* θ-TaN (P$\bar{6}$m2, hexagonal), relaxed using the r2SCAN functional: PBEsol + Boltzmann transport with a constant mean free path (remark: the same calculation in r2SCAN missed its lab check; its Fermi surface is small, so slight doping could change this greatly) Hall carrier concentration n$_{H}$ at 295 K (from the magnitude of the mean R$_{H}$) 0.0573 ×10²² cm⁻³, Hall mobility per nanometre of carrier mean free path (T = 295 K) 6.00 cm² V⁻¹ s⁻¹
* hydroxylated hexagonal La2O3(0001), with 10.0 OH per nm², surface O atom (bonded to 4 La; 3.4 Å below the adsorbate-free surface's top heavy atom) beside the adsorbed product of the step O-H* + MoO2Cl2 → O-MoO2Cl* + HCl, coverage 0.83 per nm²: HSE06 ΔSCF on r2SCAN+rVV10 geometries (remark: its lab check passed, but had no case like this; one of several forms of this termination; the surface is metastable, as it has a lower form; the substrate's O line converged slowly; the product may have lower forms; a little less sure, as it converged slowly) oxygen 1s core-electron binding energy shift (ΔCEBE) from the same level in the substrate -0.60 eV
* clean Ru(0001), reaction C2H5S* → C2H4 + SH* at a full inhibitor layer of ethanethiol (bound by EtSH → C2H5S* + ½ H2; 6.3 per nm²), lateral cell area: 1.57 nm²: optB88-vdW//r2SCAN+rVV10 (remark: r2SCAN+rVV10 missed its lab check on layers' densities and losses) ΔE$_{rxn}$ (adsorbed products) 1.01 eV, reaction energy including product desorption 1.34 eV, desorption energy E$_{des}$ of the gas-phase product 0.33 eV
* gaseous IrO2Br⁺, doublet, cation of: bromodioxoiridium: ωB97X-D3(BJ) E$_{ZPE}$ 0.192 eV
* hydroxylated α-cristobalite SiO$_{2}$(101) (single silanols, 4.9 OH/nm²), C atom (in C9H17N2O3Zr; bonded to 2 H, N and O) of the adsorbed product of the step O-Zr(C5H5)(NMe2)2* + O3 → O-Zr(C5H5)(NMe2)(NMeCH2-OOOH)* (earlier: ZrCp(NMe2)3 binds at O-H and loses NMe2 as HNMe2), θ = 0.61 nm⁻²: HSE06 ΔSCF on r2SCAN+rVV10 geometries (remark: its lab check passed, but had no case like this; the product may have lower forms) binding energy E$_{b}$ of the carbon 1s level with respect to the vacuum level of the surface without adsorbates (calibrated to one measured line) 292.77 eV
* Zn and Si co-doped wurtzite GaN (25% and 25% of cation sites, respectively), zero stress, single Ga$_{24}$Zn$_{12}$Si$_{12}$N$_{48}$ SQS, lowest-energy unconstrained switching path found, 48 f.u. reversed: LDA (remark: not checked against measurements) ferroelectric switching barrier 110.8 meV per formula unit
* Lu2Cu2In (P4/mbm), r2SCAN structure: HSE06 + Boltzmann transport with a constant mean free path (remark: the same calculation in r2SCAN missed its lab check; so anisotropic that a polycrystal's value can lie far from the mean) Hall carrier concentration n$_{H}$ at 295 K (from the magnitude of the mean R$_{H}$) 4.61 ×10²² cm⁻³, Hall mobility per nanometre of carrier mean free path (T = 295 K) 1.09 cm² V⁻¹ s⁻¹
* clean Co(0001), reaction C4H9S* → C4H8 + SH* at a full inhibitor layer of butanethiol (bound by BuSH → C4H9S* + ½ H2; 6.1 per nm²), lateral cell area: 1.47 nm²: transition-state theory on r2SCAN+rVV10 (remark: this method missed its lab check on layers' densities and losses; a higher saddle may lie on the way; with estimated vibrations) log10(net TOF / s⁻¹) at 150 °C, without competing reactions -12.0, log10(net TOF / s⁻¹) at 250 °C, without competing reactions -7.2, log10(net TOF / s⁻¹) at 350 °C, without competing reactions -3.9, log10(net TOF / s⁻¹) at 450 °C, without competing reactions -1.5
* amorphous SiBCN with 8% H (modelled as Si28B24N54C8H10), one Kr atom, at one cell's lowest site, centred 2.99 Å from the nearest atom of the undisturbed glass, closest contact Kr to H 2.99 Å: rev-vdW-DF2 on r2SCAN+rVV10 geometries (remark: not checked against measurements; the glass is a bond-switching model) incorporation energy relative to the isolated gas species (negative if bound) -0.28 eV
* conversion of adsorbed Mo(NH$_{2}$)I$_{2}$ to adsorbed Mo(HI)(NH)I on Mo/N-terminated β-Mo$_{2}$N(001): harmonic transition-state theory on optB88-vdW//rev-vdW-DF2 (remark: the same calculation in rev-vdW-DF2 missed its lab check on barriers; the program warned about an electronic state; the barrier may be far too high, as the path may not begin at the reactant's lowest pose; only an estimate, as no saddle converged) log10 of the forward rate coefficient in s⁻¹ at 200 °C -13.6, log10 of the forward rate coefficient in s⁻¹ at 300 °C -8.7, log10 of the forward rate coefficient in s⁻¹ at 400 °C -5.3, log₁₀ of the backward rate constant k$_{b}$ (s⁻¹) at 300 °C 7.9
* single Re-for-W substitution in a freestanding 2H-WSe$_{2}$ monolayer strained in plane to ε$_{xx}$ = ε$_{yy}$ = −2%: rev-vdW-DF2 (remark: not checked against measurements) zero-charge defect formation energy, elemental metal reservoirs hcp Re and bcc W 1.52 eV
* MoCpCl2 adsorbed on Mo(110): rev-vdW-DF2 (remark: some starts fell apart, so it may be short-lived) nearest-neighbour distance from adsorbate Mo to surface Mo 2.64 Å, shortest interfacial Cl–Mo bond, adsorbate Cl to surface Mo 2.58 Å, d$_{max}$(Mo-C) within the adsorbate 2.36 Å, longest carbon-carbon bond length in the adsorbate 1.44 Å, d$_{max}$(Mo-Cl) within the adsorbate 2.86 Å
* amorphous InGaZnO4 (cooled at 270 K/ps), Zn atom (bonded to 5 O; 3.74 Å from the defect) at an O vacancy (charge 0; the missing O was bonded to 1 In, 2 Ga and 1 Zn; nearest metals Ga at 1.5 Å, Zn at 1.7 Å, Ga at 2.4 Å, In at 2.5 Å and In at 3.5 Å): r2SCAN (remark: not checked against measurements; a learned potential made the glass; with the core hole its sign may differ) initial-state ΔBE(Zn 1s) vs. the Zn mean in the defect-free film -0.13 eV, initial-state ΔBE(Zn 1s) vs. the same atom without the defect -0.04 eV
* Rh⁺ + NO + 2e⁻ product channel in the electron ionization of gas-phase Rh(NO): ωB97M-V//ωB97X-D3(BJ) (remark: not checked against measurements; unsure, as CCSD(T) disagrees; an atom's spin-orbit lowering may be too small) reaction threshold energy from thermochemistry at 0 K 9.36 eV
* WC-type NbN: RPBE + Boltzmann transport with electron-phonon scattering (remark: the same calculation in r2SCAN missed its lab check on Hall coefficients for a constant mean free path) 295 K ordinary Hall coeff. (low field, B along a, − for electrons, + for holes) 81.6 ×10⁻¹⁰ m³/C, ordinary Hall resistivity per unit field ρ$_{H}$/B at 295 K for weak B along c (negative for electron-like conduction) 54.9 ×10⁻¹⁰ m³/C, directional mean of the ordinary Hall coefficient for ω$_{cτ}$ ≪ 1 at 295 K (R$_{H}$ < 0 for electrons) 72.7 ×10⁻¹⁰ m³/C, phonon-limited Hall mobility at 295 K from direction-averaged transport coefficients 190 cm² V⁻¹ s⁻¹
* Ti-decorated Σ3(112)/[1$\bar{1}$0] STGB in fcc-Al, occupying Al lattice sites, 5.12 solutes per nm²: PBEsol + Landauer transport (remark: the same calculation in r2SCAN missed its lab check on pure metals' clean boundaries; the solute changed the boundary's structure; may not be converged) solute-induced increase in specific grain boundary resistance 0.55 fΩ m², RA product 0.846 fΩ m², mean electron reflectivity 55.8 %, Landauer conductance per unit area 0.6602 ×10¹⁵ S/m²